Calculated properties

When Cr3Te2O10 in P-1 is calculated with PBE+U, the max. atomic spin moment ms is 2.880 μB.